Calculated properties

PET-OMAD-S (machine-learned potential) predicts that a neutral Te vacancy (site 1 of 2) in Zn4S2SeTe in P3m1 (48-atom cell, from the pure elements) has a formation energy of 1.90 eV.

PET-MAD-S 1.6 (machine-learned potential) gives In substituting for Pb (site 1 of 2) in NaIrPb2O6 in R3 (1 in 6) a substitution energy of -1.14 eV.

PBEsol gives Ta$_{2}$MoN$_{3}$ in P$\bar{6}$2m, No. 189 (remark: without LO-TO splitting) a highest zone-center phonon frequency of 700 cm-1.

r2SCAN predicts that Te replacing W in alpha-tungsten(VI) oxide in P4/nmm, No. 129 (1/8 substitution) has a substitution energy of 5.68 eV.

PBEsol gives TaMo2 in I4/mmm a density of states within about 0.4 eV of the Fermi level of 0.471 states/eV per atom.

r2SCAN gives In2Ga2S3Se3 in R3 a lattice constant a of 6.558 Å and a lattice constant c of 17.66 Å.

r2SCAN gives Ti3TaNb2Ru6 in P-3m1 a density of states within about 0.4 eV of the Fermi level of 1.044 states/eV per atom.

HSE06 predicts that the ScPtGaAl (110) surface in Cmc2$_{1}$, No. 36 (film thickness 11.5 Å) has a computed band gap of 0.00 eV.